Computed values

Calculations on H<sub>i</sub> migration in titanium aluminide (TiAl) (P4/mmm) with RPBE on rescaled r²SCAN geometries (remark: not checked against measurements; run without spin, though r2SCAN would give the crystal moments) yield a classical (001) in-plane migration barrier (no ZPE) of 0.46 eV and a diffusion barrier in the (001) plane with r2SCAN zero-point correction of 0.50 eV.